Formula & System & Functional & Remark & NQCC C_Q for Ga-71 [MHz] & EFG tensor asymmetry \\
\hline
amorphous InGaZnO4 of low density (5.24 g/cm³) & Ga atom (bonded to 4 O; 3.33 Å from the defect) at interstitial H (charge -1; as a hydroxyl; nearest metals Zn at 2.4 Å, Zn at 2.5 Å, Zn at 2.6 Å, In at 3.1 Å and Ga at 3.3 Å) & r2SCAN & such values missed their lab check; a learned potential made the glass; metals trap two of the electrons, and in HSE06 such forms are almost never as stable as charge +1; includes a lasting rearrangement of the glass; the sign means little, as η is near 1 & -14.2 & 0.98 \\